formula	system	theory	remark	avg. bond length (stretching bonds) [Å]
α-cristobalite SiO2(101) with 4.9 single silanols per nm²	band of the Si-O stretch of O bonded to Mg and Si (the higher in wavenumber of 2 such; one mode per cell) at the reacting site before the step Mg-O-H* + Hf(NMe2)4 → Mg-O-Hf(NMe2)3* + HNMe2 (earlier: MgCp2 binds at O-H and loses Cp as CpH, then H2O replaces the grafted group's Cp with OH, releasing CpH), 1.6 nm² cell	rev-vdW-DF2	other bonds also changed, which the equation doesn't show	1.586